r2SCAN meta-GGA predicts that a Ga atom (bonded to 4 O; 3.54 Å from the defect) at an O vacancy (charge 0; the missing O was bonded to 3 In and 1 Zn; nearest metals Zn at 1.7 Å, In at 1.8 Å, In at 2.6 Å, In at 3.1 Å and In at 3.3 Å) in amorphous phase of InGaZnO4 (3 K/ps quench) (remark: not checked against measurements; a learned potential made the glass; with the core hole its sign may differ) has an initial-state contribution to the Ga 1s binding energy shift from the average over Ga atoms in the defect-free film of -0.12 eV and an initial-state ΔBE(Ga 1s) vs. the same atom without the defect of -0.01 eV. r2SCAN meta-GGA gives a Ga atom (bonded to 4 O; 3.54 Å from the defect) at an O vacancy holding two H (charge +2; as one H on metal and a hydroxyl; the missing O was bonded to 3 Ga; nearest metals Ga at 1.8 Å, Ga at 1.9 Å, Ga at 2.4 Å, Ga at 3.1 Å and Ga at 3.5 Å) in amorphous Ga2O3 (remark: not checked against measurements; a learned potential made the glass; without the cell's charged background, about 0.2 eV higher per unit of positive charge; with the core hole its sign may differ) an initial-state contribution to the Ga 1s binding energy shift from the average over Ga atoms in the defect-free film of 0.35 eV and an initial-state ΔBE(Ga 1s) vs. the same atom without the defect of -0.02 eV.